Calculated properties

- ScTiMn4 (F-43m), neutral Sc-on-Ti antisite, 24-atom cell, from the pure elements: AM05 (remark: doubtful: it includes the strain energy of another functional's geometry) formation energy 0.2 eV